First-principles data

PBE0-D3(BJ)/SMD//B3LYP-D4 with 12 explicit outer waters predicts that the reaction [Cu(H2O)6]²⁺ + C6H4O2²⁻ ⇌ [Cu(C6H4O2)(H2O)2] + 4 H2O in aqueous solution (ligand, in any protonation state: catecholate) (remark: the same calculation in ωB97M-V/SMD missed its lab check; the method's mean absolute error on like measurements is 2.2 log units; a ligand is largely a radical, so the oxidation state is only formal) has a log10 of the stability constant at 25 °C of 15.7.
LC-ωPBE-D3(BJ)/SMD//B3LYP-D4 with no outer waters predicts that [In(H2O)6]^3+ + C7H5O2^- <=> [In(C7H5O2)(H2O)5]^2+ + H2O (aqueous) (ligand, in any protonation state: benzoate) (remark: the same calculation in ωB97M-V/SMD missed its lab check; the method's mean absolute error on like measurements is 8.8 log units) has a log10 of the stability constant at 25 °C of 12.0.
PBE0-D3(BJ)/SMD//B3LYP-D4 with 12 explicit outer waters predicts that the aqueous ligand substitution [Bi(NH3)2(H2O)6]³⁺ + NH3 → [Bi(NH3)3(H2O)3]³⁺ + 3 H2O (remark: the same calculation in ωB97M-V/SMD missed its lab check; the method's mean absolute error on like measurements is 2.2 log units) has a log10 of the stability constant at 25 °C of 2.0.
ωB97M-V/C-PCM//B3LYP-D4 with no outer waters predicts that the reaction [Cu(H2O)4]⁺ + CH4N2O ⇌ [Cu(CH4N2O)(H2O)2]⁺ + 2 H2O in water (ligand, in any protonation state: urea) (remark: the same calculation in ωB97M-V/SMD missed its lab check) has a log10 of the stability constant at 25 °C of 1.3.
PBE0-D3(BJ)/SMD//B3LYP-D4 with 12 explicit outer waters gives the aqueous complexation reaction [Fe(NH2OH)(H2O)5]2+ + NH2OH = [Fe(NH2OH)2(H2O)4]2+ + H2O (ligand, in any protonation state: hydroxylamine) (remark: the same calculation in ωB97M-V/SMD missed its lab check; the method's mean absolute error on like measurements is 2.2 log units) a log10 of the stability constant at 25 °C of -0.4.
r2SCAN-D4/SMD//B3LYP-D4 with 12 explicit outer waters predicts that the aqueous equilibrium [Zn(C3H4N2)(H2O)5]²⁺ + C3H4N2 ⇌ [Zn(C3H4N2)2(H2O)4]²⁺ + H2O (ligand, in any protonation state: pyrazole) (remark: the same calculation in ωB97M-V/SMD missed its lab check; the method's mean absolute error on like measurements is 1.9 log units) has a log10 of the stability constant at 25 °C of 1.0.
r2SCAN-D4/SMD//B3LYP-D4 with no outer waters predicts that the ligand substitution [Sc(H2O)7]³⁺ + H3SiO4⁻ → [Sc(H3SiO4)(H2O)5]²⁺ + 2 H2O in water (ligand, in any protonation state: silicate) (remark: the same calculation in ωB97M-V/SMD missed its lab check; the method's mean absolute error on like measurements is 8.8 log units) has a log10 of the stability constant at 25 °C of 20.1.
ωB97M-V/C-PCM//B3LYP-D4 with no outer waters gives the ligand substitution [Ru(H2O)6]²⁺ + CH2N5⁻ ⇄ [Ru(CH2N5)(H2O)5]⁺ + H2O in aqueous medium (ligand, in any protonation state: 5-aminotetrazolate) (remark: the same calculation in ωB97M-V/SMD missed its lab check) a log10 of the stability constant at 25 °C of 14.3.